DFT results

With r2SCAN, we obtain for YPd2Au4 [I4/mmm] a unscreened plasma energy of free electrons of 4.43 eV, a least unscreened plasma energy over polarisations of 3.46 eV, a plasmonic quality −ε1/ε2 at 633 nm of 0.44, a sunlight absorbed by an opaque piece of 37 %, a daylight through a 10 nm film of 30 % and a width of hyperbolic range of 0.00 eV.

Calculations on Ca2GaIr4Si3 [P-4m2] with r2SCAN yield a unscreened plasma energy of free electrons of 4.06 eV, a least unscreened plasma energy over polarisations of 3.06 eV, a lowest plasmon of 19.03 eV, a plasmonic quality −ε1/ε2 at 633 nm of 0.09, a sunlight absorbed by an opaque piece of 41 % and a daylight through a 10 nm film of 28 %.

With r2SCAN, we obtain for CoNiPt [Imm2] a unscreened plasma energy of free electrons of 6.05 eV, a least unscreened plasma energy over polarisations of 5.42 eV, a plasmonic quality −ε1/ε2 at 633 nm of 0.47, a sunlight absorbed by an opaque piece of 29 %, a daylight through a 10 nm film of 16 % and a width of hyperbolic range of 0.00 eV.

Calculations on AuIn2Te4 [P3m1] with r2SCAN+rVV10 yield a unscreened plasma energy of free electrons of 1.82 eV, a least unscreened plasma energy over polarisations of 0.62 eV, a lowest plasmon of 14.09 eV, a sunlight absorbed by an opaque piece of 64 %, a daylight through a 10 nm film of 44 % and a width of hyperbolic range of 0.00 eV.

With r2SCAN, we obtain for Ca2Ge4MgPt3 [P-4m2] a unscreened plasma energy of free electrons of 5.12 eV, a least unscreened plasma energy over polarisations of 4.47 eV, a lowest plasmon of 14.44 eV, a plasmonic quality −ε1/ε2 at 633 nm of 0.72, a sunlight absorbed by an opaque piece of 38 % and a daylight through a 10 nm film of 43 %.

With r2SCAN, we obtain for CaGe [Cmcm] a unscreened plasma energy of free electrons of 2.95 eV, a least unscreened plasma energy over polarisations of 2.07 eV, a lowest plasmon of 13.17 eV, a sunlight absorbed by an opaque piece of 62 %, a daylight through a 10 nm film of 30 % and a width of hyperbolic range of 0.01 eV.

With r2SCAN, we obtain for Ag6GaSr2Zn [C2/m] a unscreened plasma energy of free electrons of 4.14 eV, a least unscreened plasma energy over polarisations of 3.52 eV, a lowest plasmon of 7.84 eV, a plasmonic quality −ε1/ε2 at 633 nm of 0.91, a sunlight absorbed by an opaque piece of 27 % and a daylight through a 10 nm film of 35 %.

Calculations on Au4Ge3InSr2 [P-4m2] with r2SCAN yield a unscreened plasma energy of free electrons of 5.12 eV, a least unscreened plasma energy over polarisations of 4.63 eV, a lowest plasmon of 12.50 eV, a plasmonic quality −ε1/ε2 at 633 nm of 0.26, a sunlight absorbed by an opaque piece of 38 % and a daylight through a 10 nm film of 34 %.

With r2SCAN, we obtain for ZrTiAu4 [P4/mmm] a unscreened plasma energy of free electrons of 2.40 eV, a least unscreened plasma energy over polarisations of 1.62 eV, a lowest plasmon of 10.82 eV, a sunlight absorbed by an opaque piece of 49 %, a daylight through a 10 nm film of 22 % and a width of hyperbolic range of 0.00 eV.

Calculations on Ba2BiSbSn [Pmmn] with r2SCAN+rVV10 yield a unscreened plasma energy of free electrons of 2.92 eV, a least unscreened plasma energy over polarisations of 1.58 eV, a lowest plasmon of 10.36 eV, a sunlight absorbed by an opaque piece of 54 %, a daylight through a 10 nm film of 34 % and a width of hyperbolic range of 0.00 eV.

With r2SCAN, we obtain for Zr3Co2Ru [P4/mmm] a unscreened plasma energy of free electrons of 4.22 eV, a least unscreened plasma energy over polarisations of 3.76 eV, a lowest plasmon of 13.88 eV, a sunlight absorbed by an opaque piece of 47 %, a daylight through a 10 nm film of 22 % and a width of hyperbolic range of 0.00 eV.

With r2SCAN, we obtain for B6Nb2Ta [P6/mmm] a unscreened plasma energy of free electrons of 8.55 eV, a least unscreened plasma energy over polarisations of 8.44 eV, a lowest plasmon of 23.46 eV, a plasmonic quality −ε1/ε2 at 633 nm of 0.71, a sunlight absorbed by an opaque piece of 24 % and a daylight through a 10 nm film of 22 %.

With r2SCAN, we obtain for CCo2GaMn [P4/mmm] a unscreened plasma energy of free electrons of 1.94 eV, a lowest plasmon of 16.93 eV, a sunlight absorbed by an opaque piece of 51 %, a daylight through a 10 nm film of 25 % and a mean interband ε2 from 800 to 2500 nm of 27.

Calculations on C2PSiV4 [P-6m2] with r2SCAN yield a unscreened plasma energy of free electrons of 4.07 eV, a least unscreened plasma energy over polarisations of 3.83 eV, a lowest plasmon of 19.39 eV, a plasmonic quality −ε1/ε2 at 633 nm of 0.01, a sunlight absorbed by an opaque piece of 45 % and a daylight through a 10 nm film of 26 %.

With r2SCAN, we obtain for MgHfCu2 [P4/mmm] a unscreened plasma energy of free electrons of 5.43 eV, a lowest plasmon of 12.41 eV, a plasmonic quality −ε1/ε2 at 633 nm of 0.63, a sunlight absorbed by an opaque piece of 40 %, a daylight through a 10 nm film of 37 % and a width of hyperbolic range of 0.00 eV.

With r2SCAN, we obtain for NiAs-type CrSb a unscreened plasma energy of free electrons of 2.98 eV, a least unscreened plasma energy over polarisations of 2.91 eV, a lowest plasmon of 17.01 eV, a sunlight absorbed by an opaque piece of 50 %, a daylight through a 10 nm film of 22 % and a width of hyperbolic range of 0.00 eV.